{"compound": "gaseous Y(NHMe)3", "system": "name: tris(methylamido)yttrium", "method": "ωB97X-D3(BJ)", "Y Hirshfeld charge [e]": 0.85, "Hirshfeld charge on each methylamido ligand [e]": -0.29}
{"compound": "near-interfacial O vacancy in the Al2O3/InP(001) heterostructure (In-terminated substrate)", "system": "3.3 Å into the amorphous Al2O3 from interface 2, the lower cation-terminated (001) face of InP against Al2O3, at a site bonded to 3 Al, Fermi level at the VBM of InP, against O2 molecules", "method": "HSE06", "remark": "one site in one model; a nearby site is lower; a lower state of another sort isn't counted; includes a wider rearrangement of the stack; a lower structure may be missing; not checked against measurements", "E_form(q = +2) [eV]": 3.37}
{"compound": "1T-HfS2", "space_group": "P-3m1", "system": "Bi on S's site", "method": "r²SCAN+rVV10 with HSE06 band edges", "remark": "a further charge may be stable; this method missed its lab check", "minimum stable charge state [e]": -1}
{"compound": "a 4-atom Nb cluster on Mo(110)", "system": "unreacted with the surface", "method": "PBEsol", "remark": "the same calculation in r2SCAN+rVV10 missed its lab check", "energy of the heaped or upright form relative to the flat-lying form [eV]": 2.72}
{"compound": "O vacancy with one H inside, in amorphous InSnO (cation ratio In:Sn = 5:1)", "system": "EF at the CBM, chemical potentials referenced to ½O2 and ½H2", "method": "HISS", "remark": "a learned potential made the glass; not checked against measurements", "standard deviation of the formation energy over sites, charge state +1 [eV]": 0.53}
{"compound": "clean diamond(001)-2×1", "system": "neutral Sn atom on C's site, 1.01 nm² cell", "method": "r²SCAN+rVV10", "remark": "this method missed its lab check; includes a rearrangement of the surface; its electronic state is in doubt", "segregation energy from the ninth to the third atomic layer (under a dimer row), negative if favourable [eV]": -3.05, "segregation energy from layer 9 to layer 6, negative if favorable [eV]": -0.20}
{"compound": "amorphous InGaZnO4 capped with amorphous SiO2", "system": "O atom (bonded to 1 Ga at 1.89 Å, 1 W at 1.90 Å and 1 In at 2.22 Å; bonded to the added W; 6.3 Å into the amorphous InGaZnO4 from the other interface) at W on Ga's site with added H (charge +3; spin moment 1 μB; 6.8 Å into the amorphous InGaZnO4 from the interface) in a stack", "method": "PBEsol ΔSCF on HSE06 geometries", "remark": "atoms' shifts narrowly missed their lab check; one small model of the interface; the mean of any spin-split line; includes a wider rearrangement of the stack; an unsure alignment", "ΔEB(O 1s) relative to the same atom in the defect-free system [eV]": 1.24}
{"compound": "Ti", "space_group": "P63/mmc", "system": "Re substituting for Ti at the unstable stacking fault for 1/3[-12-10] slip on (10-10)", "method": "r2SCAN", "remark": "this method probably overstates the magnetism", "nearest-neighbour distance of Re at the site closest to the fault plane [Å]": 2.514, "shortest bond length of Re in the bulk-like region away from the fault [Å]": 2.631}
{"compound": "sapphire (Al2O3)", "system": "(C_{Al} + Mg_{Al}) complex, charge +3, spin 3/2, about C1 symmetry, nucleus: O with 3 Al at 1.88 to 2.02 Å, with the most spin", "method": "HSE06", "remark": "the ground state is unsure", "¹⁷O principal hyperfine coupling constant (smallest in magnitude) [MHz]": 19.9, "¹⁷O principal hyperfine coupling constant (middle by magnitude) [MHz]": 21.9, "¹⁷O HFC principal value Aii (greatest in magnitude) [MHz]": -97.8, "core contribution to the ¹⁷O Fermi contact term [MHz]": 34.2}
{"compound": "clean ZrN(100) surface", "system": "ordered monolayer of the thiol C6H6S (R-SH → RS* + ½ H2, R = phenyl)", "method": "r²SCAN+rVV10 on rev-vdW-DF2 geometries", "remark": "this kind of calculation missed its lab check", "packing density with the lowest energy per molecule among 3.18, 3.82 and 4.77 [molecules/nm²]": 3.18}
{"compound": "amorphous In-Ga-Zn-O (In:Ga:Zn = 1:3:6)", "system": "O atom (bonded to 5 Zn; to 4 Zn without the defect; 3.09 Å from the defect) at an O vacancy with one H 2.5 Å away (charge -1; as H on metal; the missing O was bonded to 1 Ga and 2 Zn; the metals nearest to the vacant site are Zn at 1.3 Å, Ga at 1.7 Å, Ga at 2.8 Å, Zn at 2.9 Å and Zn at 3.4 Å)", "method": "HSE06 on r²SCAN geometries", "remark": "such values missed their lab check; a learned potential made the glass; metals trap two of the electrons, and in HSE06 such forms are almost never as stable as charge +1", "¹⁷O NMR quadrupolar coupling parameter C_Q [MHz]": -1.16}
{"compound": "a-InZnO (In:Zn = 1:5)", "system": "Zn atom (bonded to 4 O; 3.31 Å from the defect) at an O vacancy holding two H (charge 0; as two H on metals; the missing O was bonded to 2 In and 2 Zn; nearest metals Zn at 1.9 Å, In at 2.2 Å, In at 2.5 Å, Zn at 2.7 Å and Zn at 3.6 Å)", "method": "r2SCAN", "remark": "not checked against measurements; a learned potential made the glass; with the core hole its sign may differ", "Zn 1s binding energy shift without final-state effects, relative to the Zn average in the defect-free film [eV]": 0.24, "initial-state Zn 1s core-level binding energy shift relative to the same atom in the defect-free structure [eV]": 0.02}
{"compound": "GaF3 (bulk)", "space_group": "R-3c", "system": "etch reaction GaF3(s) + 2 H2(g) → GaH2F(g) + 2 HF(g)", "method": "RPBE//r²SCAN+rVV10", "remark": "only r2SCAN+rVV10 has a lab check's verdict", "net reaction energy per atom removed [eV]": 1.98}
{"compound": "amorphous Ga-Zn oxide (Ga:Zn = 1:1)", "system": "O atom (bonded to 1 Ga and 2 Zn; 2.98 Å from the defect) at interstitial H (charge -1; as a hydroxyl; nearest metals Zn at 2.2 Å, Zn at 2.3 Å, Zn at 2.4 Å, Zn at 2.5 Å and Zn at 2.8 Å)", "method": "r2SCAN", "remark": "such values missed their lab check; a learned potential made the glass; metals trap two of the electrons; includes a lasting rearrangement of the glass", "¹⁷O NMR quadrupolar coupling parameter C_Q [MHz]": 5.41, "EFG asymmetry parameter η": 0.46}
{"compound": "bixbyite In2O3", "space_group": "Ia-3", "system": "(C_{O} + Ga_{In}) complex, lowest-energy structure taken separately for each charge", "method": "DD-r²SCAN", "remark": "not checked against measurements", "Ω_rel for q = +4 with EF at the valence-band maximum [Å³]": 16.3, "charge-state +4 relaxation volume, Fermi level pinned to the conduction band edge [Å³]": 39.1, "(dE_f/dε_∥)_min over orientations, (001) biaxial strain, tension positive, q = +4, EF = E_VBM [meV/%]": -256, "(dE_f/dε_∥)_max over orientations, (001) biaxial strain, tension positive, q = +4, EF = E_VBM [meV/%]": -62, "strain sensitivity of the defect formation energy under [110] uniaxial tensile stress, signed minimum over orientations (q = +4, Fermi level at VBM) [meV/%]": -119, "max. dE_f/dε over orientations (uniaxial stress ∥ [110], tensile ε > 0, q = +4, EF = E_VBM) [meV/%]": 13}
{"compound": "interstitial oxygen close to the interface of SiO2 with the (1-100) face of 4H-SiC", "system": "on the a-SiO2 side, 0.1 Å from interface 2, bonds to Si: 3 at charge +2, 2 at charge -2", "method": "HSE06", "remark": "one site in one model; its rebonding leaves an atom further out short of a bond; its depth differs with its charge; this method missed its lab check", "defect level (0/-2) above EV of 4H-SiC [eV]": 3.11, "0/-2 ionization level below the CBM of 4H-SiC [eV]": 0.03, "thermodynamic transition level ε(0/-2) relative to the valence band maximum of amorphous SiO2 [eV]": 5.60, "E_CBM(a-SiO2) − ε(0/-2) [eV]": 1.87}
{"compound": "a-GaZnO (Ga:Zn = 2:1)", "system": "O atom (bonded to 2 Ga and 1 Zn; 3.90 Å from the defect) at interstitial H (charge -1; as a hydroxyl; nearest metals Ga at 2.4 Å, Zn at 2.4 Å, Zn at 2.5 Å, Ga at 3.0 Å and Ga at 3.4 Å)", "method": "HSE06 on r²SCAN geometries", "remark": "such values missed their lab check; a learned potential made the glass; metals trap two of the electrons; includes a lasting rearrangement of the glass", "¹⁷O NMR quadrupolar coupling parameter C_Q [MHz]": 6.22}
{"compound": "4H-SiC", "space_group": "P63mc", "system": "Mg on Si's site next to a vacancy of Si, on the quasi-cubic site of Si and the quasi-cubic site of Si, net spin 1 μB at charge +1 and 0 μB at charge 0", "method": "HISS", "remark": "the spin is unsure; may be a broken-symmetry spin state; the same atoms are lower as another defect; such barriers missed their lab check, and real ones can be far lower", "ΔEb for h⁺ capture (Marcus), initial charge state 0 [eV]": 0.00}
{"compound": "self-trapped holes (a peroxide at charge +2) in amorphous InGaZnO4 of low density (5.53 g/cm³)", "system": "in a few-Å radius around a VBM O site, initial first shell: 1 Ga at 1.95 Å and 3 Zn at 1.97, 2.04, 2.08 Å", "method": "HSE06 (relaxed in HSE06)", "remark": "a learned potential made the glass; not checked against measurements, and a related check on crystals missed; one site in one model", "(2+/0) defect level below the bottom of the conduction band [eV]": 1.34, "(2+/0) defect level above the top of the valence band [eV]": 1.14}
{"compound": "Si dangling bond (backed by three N) with P in place of the Si near the interface of SiO2 on Si3N4 (model 2)", "system": "depth in a-Si3N4 = 2.3 Å, relative to interface 1", "method": "HSE06", "remark": "one site in one model; this method missed its lab check", "isotropic P-31 HFC of the atom with the most spin, q = +1 [MHz]": 2331.2}
{"compound": "zinc-blende AlP", "space_group": "F-43m", "system": "B_{P}, neutral charge state, spin magnetic moment 2 μB", "method": "HSE06", "remark": "rough, as its electronic state depends on the k-points", "shortest B–Al interatomic distance [Å]": 2.19, "interatomic distance r(B–Al) to the 2nd through 3rd closest Al atoms [Å]": 2.22, "interatomic distance r(B–Al) to the 4th closest Al atom [Å]": 2.27}
{"compound": "clean GaP(110)", "system": "etch step CCl4(g) → CCl3 (near the surface, with no covalent bond to it) + Cl (on 1 Ga) (CCl4 breaking its C-Cl bond), cell area 1.25 nm²", "method": "rev-vdW-DF2//r²SCAN+rVV10", "remark": "not checked against measurements", "reactant adsorption energy before reaction (negative means binding) [eV]": -0.42, "ΔE_rxn (separated reactants → product) [eV]": -0.01}
{"compound": "Ag at the (11-22)[1-100] symmetric tilt grain boundary in hcp Ru", "system": "one solute atom per 0.95 nm²", "method": "r2SCAN", "remark": "only its sign was checked against measurements; the host has moments that may be an artifact", "Rice-Wang change in work of separation per solute atom, solute at its most stable site on either fracture surface (negative if embrittling) [eV]": -1.91, "segregation-induced change in ideal work of fracture per unit area, solute at its most stable site on either fracture surface [J/m²]": -0.32}
{"compound": "P", "space_group": "Cmce", "system": "cleavage along the (010) plane, orthorhombic black-P structure with a < c < b, separation of the cut planes 3.22 Å", "method": "r²SCAN+rVV10", "decohesion energy without relaxation at a separation of 0.15 Å beyond the equilibrium interplanar spacing [J/m²]": 0.009, "decohesion energy without relaxation at a separation of 0.3 Å beyond the equilibrium interplanar spacing [J/m²]": 0.030, "decohesion energy without relaxation at a separation of 0.45 Å beyond the equilibrium interplanar spacing [J/m²]": 0.059, "decohesion energy without relaxation at a separation of 0.6 Å beyond the equilibrium interplanar spacing [J/m²]": 0.091, "decohesion energy without relaxation at a separation of 0.64 Å beyond the equilibrium interplanar spacing [J/m²]": 0.100, "decohesion energy without relaxation at a separation of 0.8 Å beyond the equilibrium interplanar spacing [J/m²]": 0.135}